Simulation summary

Q: What does rVV10 give for cubic W3Al [Pm-3n, No. 223]?
A: The N(E) within ~0.2 eV of E_F is 0.424 states/eV per atom.

Q: What does revPBE give for PdPt2 [P-3m1]?
A: The N(E) within ~0.2 eV of E_F is 1.925 states/eV per atom and the mean magnitude of the group velocity on the Fermi surface is 3.276 10⁵ m/s.

Task: estimate the PBEsol result for orthorhombic ordered W0.5Mo0.5 [Cmmm, No. 65] ((001) biaxial strain, ε_∥ = +2%, ε_⊥ = 0) (remark: doubtful: the k-mesh, or the interpolation on it, may be too coarse).
Answer: N(E) within ~0.2 eV of E_F 0.551 states/eV per atom

Q: What does RPBE+SOC give for cubic RuSi2 [Fm-3m, No. 225]?
A: The N(E) within ~0.2 eV of E_F is 0.735 states/eV per atom and the mean magnitude of the group velocity on the Fermi surface is 5.572 10⁵ m/s.

Q: What does SCAN give for trigonal HfZr3CN3 [P3m1, No. 156] (under +1.5% shear between [1-100] and [0001])?
A: The N(E) within ~0.2 eV of E_F is 0.254 states/eV per atom.

Task: estimate the PBEsol result for NiCuAl3 [P-3m1].
Answer: N(E) within ~0.2 eV of E_F 0.190 states/eV per atom

Task: estimate the vdW-DF-cx result for hcp Ru [P63/mmc, No. 194] (external pressure of 6 GPa).
Answer: N(E) within ~0.2 eV of E_F 0.774 states/eV per atom and mean magnitude of the group velocity on the Fermi surface 6.775 10⁵ m/s

Q: What does revPBE+D3(BJ) give for tetragonal LaC2 [I4/mmm]?
A: The N(E) within ~0.2 eV of E_F is 0.346 states/eV per atom and the mean magnitude of the group velocity on the Fermi surface is 7.152 10⁵ m/s.

Task: estimate the LDA result for monoclinic ordered In2S1.5Te1.5 [C2/m, No. 12] (external pressure of 3 GPa).
Answer: N(E) within ~0.2 eV of E_F 0.198 states/eV per atom

Q: What does SCAN give for trigonal NbWMo [P3m1, No. 156] (-2% biaxial strain parallel to (0001)) (remark: doubtful: the average over energy may be far from the value at the Fermi level itself, and can even change the other way)?
A: The N(E) within ~0.2 eV of E_F is 0.465 states/eV per atom.

Q: What does r2SCAN give for rhombohedral ZrTa3C4 [R-3m, No. 166]?
A: The N(E) within ~0.2 eV of E_F is 0.269 states/eV per atom.

Task: estimate the r2SCAN result for PbSn [I-4m2] (at 4 GPa).
Answer: N(E) within ~0.2 eV of E_F 0.480 states/eV per atom and mean magnitude of the group velocity on the Fermi surface 13.08 10⁵ m/s

Task: estimate the PBE result for trigonal ordered Si0.5Ge0.375Sn0.125 [P3m1, No. 156].
Answer: N(E) within ~0.2 eV of E_F 0.084 states/eV per atom

Q: What does PBEsol give for Hg3SeTe2 [P-3m1]?
A: The N(E) within ~0.2 eV of E_F is 0.508 states/eV per atom.

Task: estimate the LDA result for ZrMoN2 [P-6m2] (+1% biaxial strain in the (0001) plane).
Answer: N(E) within ~0.2 eV of E_F 0.580 states/eV per atom and mean magnitude of the group velocity on the Fermi surface 2.804 10⁵ m/s

Task: estimate the PBEsol result for rhombohedral ScBi2TiO6 [R3, No. 146].
Answer: N(E) within ~0.2 eV of E_F 0.230 states/eV per atom

Task: estimate the LDA result for hexagonal RuCoNi2 [P-6m2, No. 187].
Answer: N(E) within ~0.2 eV of E_F 1.378 states/eV per atom, mean magnitude of the group velocity on the Fermi surface 2.519 10⁵ m/s, electron spin polarization in an energy window around E_F -35.93 % and largest single-site spin moment (m_max) 1.765 μ_B

Q: What does PBEsol give for hexagonal Ni2Ge [P63/mmc, No. 194] (+3% strain along [0001], no Poisson relaxation)?
A: The N(E) within ~0.2 eV of E_F is 0.629 states/eV per atom, the energy relative to the unstrained structure is 8.908 meV/atom and the uniaxial tensile stress (negative in compression) is 8.216 GPa.

Q: What does PBEsol give for tetragonal Sr2ZrRuO6 [P4/mmm, No. 123]?
A: The N(E) within ~0.2 eV of E_F is 0.268 states/eV per atom, the electron spin polarization in an energy window around E_F is -47.02 % and the largest single-site spin moment (m_max) is 1.376 μ_B.

Task: estimate the PBE result for tetragonal ZrTi2N2O [I4mm, No. 107] (+1.5% biaxial strain parallel to (100)).
Answer: N(E) within ~0.2 eV of E_F 0.526 states/eV per atom

Task: estimate the WC result for Cu4Ag2GaSn [Amm2] (+1% biaxial strain in the (010) plane).
Answer: N(E) within ~0.2 eV of E_F 0.265 states/eV per atom

Q: What does PBEsol give for body-centered cubic Nb (+1.5% biaxial strain parallel to (001))?
A: The N(E) within ~0.2 eV of E_F is 1.494 states/eV per atom, the mean magnitude of the group velocity on the Fermi surface is 5.579 10⁵ m/s, the energy relative to the unstrained structure is 5.962 meV/atom and the mean in-plane stress σ_∥ (positive = tensile) is 3.185 GPa.

Q: What does RPBE give for tetragonal Ba2Ni2OS2F2 [I4/mmm, No. 139]?
A: The N(E) within ~0.2 eV of E_F is 0.542 states/eV per atom, the electron spin polarization in an energy window around E_F is 28.73 % and the largest single-site spin moment (m_max) is 0.802 μ_B.

Q: What does PBEsol give for hexagonal Tl2VCS [P-6m2, No. 187]?
A: The N(E) within ~0.2 eV of E_F is 0.587 states/eV per atom, the electron spin polarization in an energy window around E_F is 62.66 % and the largest single-site spin moment (m_max) is 0.695 μ_B.